Compound	Space group	Method	Remark	Formation energy from the elements [eV/atom]
Mo3V	Fm-3m, cubic	LDA	-	-0.10
CN3TiW3	Pmm2, orthorhombic	HSE06	-	-0.65
Al2Ti2V	Amm2, orthorhombic	r2SCAN	-	-0.29
AsMn2NSr	Cmcm, orthorhombic	SOGGA	doubtful: it includes the strain energy of another functional's geometry	-0.66
AlCu2Ni	Pmm2, orthorhombic	PET-OMat-S (machine-learned potential)	-	-0.25
Ba2OSnSr	P4/mmm, tetragonal	LDA	-	-1.75
Ag2CsLiTe2	P-3m1, trigonal	SevenNet-0+D3(BJ) (machine-learned potential)	-	-0.60
As2BaMg2	I4/mmm, tetragonal	HSE06	doubtful: it includes the strain energy of another functional's geometry	-1.08
AgCuZr2	P4mm, tetragonal	PBEsol	-	-0.13
Fe2Hf3Ni	P4/mmm, tetragonal	HSE06	-	-0.01
HfPd2Pt	P4/mmm, tetragonal	HSE06	doubtful: it includes the strain energy of another functional's geometry	-1.14
Au2AgSn3In2	P-4m2	SevenNet-l3i5 (machine-learned potential)	-	0.00
Au4EuLaPd6	Immm, orthorhombic	r2SCAN	-	-0.61
CaSSeSr	R3m, rhombohedral	PBEsol	-	-2.13
BaSr5SSe3Te2	Cm	vdW-DF-C09	doubtful: it includes the strain energy of another functional's geometry	-2.17
Ge3Se4Sn3Te2	Cm, monoclinic	PBEsol	-	-0.28